Simulation summary

1. ordered W0.5Mo0.5Te2, 2D sheet: DFT (LDA) CBM depth below vacuum 3.85 eV
2. zinc indate (Pnma, no. 62), +1.2% uniaxial strain along [100]: DFT-PBEsol directionally averaged hole effective mass (harmonic mean) 1.557 m_0, elastic strain energy 0.963 meV atom⁻¹, σ_uniaxial (tensile > 0) 2.108 GPa
3. Zn2STe (R3m): PET-OMAD-S (machine-learned potential) (remark: without LO-TO splitting) maximum zone-center phonon frequency (no LO-TO splitting) 296 cm⁻¹
4. delafossite copper indium oxide (R-3m, no. 166), -1% biaxial strain in the (0001) plane: PET-OMat-S (machine-learned potential) elastic strain energy 1.569 meV atom⁻¹, average in-plane normal stress (+ tensile, − compressive) -1.793 GPa
5. AgIn (C2/m), -3.6% biaxial strain in the (001) plane: DFT (r2SCAN) lowest zone-center optical phonon frequency (negative if imaginary) 54.70 cm⁻¹
6. Sr2HgB2O6 (R-3m, no. 166), -3% biaxial strain in the (0001) plane: DFT (r2SCAN) lattice parameter a 5.108 Å, lattice constant c 18.57 Å, density 5.859 g/cm³, average nearest-neighbor distance 1.687 Å, shortest B nearest-neighbour distance 1.373 Å, longest B–X distance (X = first-shell neighbor) 1.373 Å
7. ZnS (P3m1), -3% biaxial strain in the (0001) plane, other dimensions held: DFT-PBEsol elastic strain energy 22.78 meV atom⁻¹, average in-plane normal stress (+ tensile, − compressive) -6.445 GPa
8. cubic sodium tantalate, at 8 GPa: DFT (LDA) lattice parameter a 3.881 Å, density 7.158 g/cm³, average nearest-neighbor distance 2.101 Å, shortest Ta nearest-neighbour distance 1.940 Å, longest Ta–X distance (X = first-shell neighbor) 1.940 Å, volume strain εV -3.324 % [lab value: NaTaO3 (perovskite type, Pnma) at ambient pressure: density = 7.119 g/cm³ (X-ray cell volume); NaTaO3 (perovskite, Pm-3m) at ambient pressure: a = 3.88 Å]
9. Ti12In2TlSn (P-6m2, no. 187), +2.25% uniaxial strain along [0001]: PW91 electronic DOS in a window of about ±0.4 eV centered on the Fermi energy 1.232 states/eV per atom
10. InGa2AlO6 (R3), -3% uniaxial strain along [0001]: DFT-PBE calculated direct gap Eg,dir 2.916 eV
11. Zr2TaMoSi4 (Pmm2, no. 25), on the lattice of Ti2TaMoSi4: DFT-PBEsol average nearest-neighbor distance 2.580 Å, mean distance d_avg of the 12 nearest atoms from the Zr site 2.776 Å
12. Cd4Mg2S3Se3 (P-3m1, no. 164): MACE-MPA-0 (machine-learned potential) (remark: without LO-TO splitting) maximum zone-center phonon frequency (no LO-TO splitting) 333 cm⁻¹